Ba3Ca2N6Si2 [C2/c, No. 15] | HSE06 hybrid DFT | net magnetization 0.0 μ_B/atom
hexagonal Na3P [P63/mmc, No. 194] | HSE06 hybrid DFT | computed E_g (direct) 1.10 eV
AlLa5O13Si2 [P21/m, No. 11] | r2SCAN meta-GGA | cell volume per atom 14 Å3/atom
F5Li2Sb [Cm, No. 8] | HSE06 hybrid DFT | computed E_g 6.5 eV
ScSe5 [Cmcm, No. 63] | r2SCAN+D4 | cell volume per atom 26 Å3/atom
CuLa4 [I4/m, No. 87] | GGA-PBEsol | elastic shear modulus 17 GPa | E 43 GPa
ordered Hg0.75Cd0.25Te [P-43m, No. 215], temperature: 300, mass of: Cd, mass: 200.6 | Boltzmann equation in r2SCAN+rVV10, with Cd's mass set to 200.6 (remark: without scattering by electrons) | b-axis lattice thermal conductivity at 300 K (BTE, r2SCAN) with the atomic mass of one element changed 0.67 W/(m·K) | c-axis lattice thermal conductivity at 300 K from the Boltzmann transport equation in r2SCAN with the atomic mass of one element altered 0.67 W/(m·K)
MnTi3 [Immm, No. 71] | r2SCAN meta-GGA | bulk modulus 144 GPa